When the dissociative attachment of a free electron to SeO3 (gas phase, products SeO2⁻ and O) is calculated with CCSD(T)//ωB97X-D3(BJ) (remark: not checked against measurements), the thermochemical threshold at 0 K is 0.26 eV.